DFT results

| Crystal | System | Functional | Remark | Result |
|---|---|---|---|---|
| amorphous Al₂O₃ surface with OH at an areal density of 7.2 nm⁻² | C atom (bonded to 3 H and C; one of 2 alike) of intact adsorbed iPrOH, adsorbed at a surface density of 0.90 × 10¹⁴ per cm² | HSE06 ΔSCF on r2SCAN+rVV10 geometries | not checked against measurements; one small patch, and a learned potential made the glass; the surface is metastable, as it has a lower form | core-level C 1s binding-energy shift (relative to C bonded to 3 H and C in gaseous iPrOH) 0.17 eV |
| bare CoSi2(111), ending in a Si-Co-Si trilayer | C atom (bonded to H, 2 C and Co; one of 5 alike) of intact adsorbed CoCp(CO)2, coverage 0.91 per nm² | PBEsol ΔSCF on r2SCAN+rVV10 geometries | not checked against measurements; partly dissociated, with a bond stretched by over 18% | core-level C 1s binding-energy shift (relative to C bonded to H, 2 C and Co in gaseous CoCp(CO)2, after adding the adsorbate-free surface's work function) -0.97 eV |
| clean (110)-oriented RuAl surface | C atom (in C14H17Ru; bonded to H and 2 C, and to Ru of the surface) of reacted Ru(EtCp)2 (split into C14H17Ru (on Al and Ru) and H (on Ru)), adsorbed at a surface density of 1.00 × 10¹⁴ per cm² | r2SCAN ΔSCF on r2SCAN+rVV10 geometries | not checked against measurements; other products may be lower | EB(C 1s) + Φ(adsorbate-free surface) − EB(C 1s of C bonded to H, 2 C and Ru in gaseous Ru(EtCp)2, heavy neighbors at 1.43, 1.43 and 2.18 Å) -1.33 eV; initial-state part of the C 1s shift (relative to C bonded to H, 2 C and Ru in gaseous Ru(EtCp)2, 1.43, 1.43 and 2.18 Å from its heavy neighbours, after adding the adsorbate-free surface's work function) 1.18 eV; final-state (screening) part of the C 1s shift (relative to C bonded to H, 2 C and Ru in gaseous Ru(EtCp)2, 1.43, 1.43 and 2.18 Å from its heavy neighbours, after adding the adsorbate-free surface's work function) -2.51 eV |
| clean NiSi(010) surface (indexed in Pnma with b as the shortest axis) | C atom (in CO; bonded to O, and to Ni of the surface) of reacted Ni(CO)4 (split into C3NiO3 (on Ni and Si) and CO (on Ni)), adsorbed at a surface density of 0.89 × 10¹⁴ per cm² | r2SCAN ΔSCF on r2SCAN+rVV10 geometries | not checked against measurements; the thin slab distorts; the surface is metastable, as it has a lower form; other products may be lower | ΔBE(C 1s) vs. C bonded to O and Ni in Ni(CO)₄(g), bare-surface work function added -3.08 eV; initial-state part of the C 1s shift (relative to C bonded to O and Ni in gaseous Ni(CO)4, after adding the adsorbate-free surface's work function) -0.08 eV; final-state (screening) part of the C 1s shift (relative to C bonded to O and Ni in gaseous Ni(CO)4, after adding the adsorbate-free surface's work function) -3.00 eV |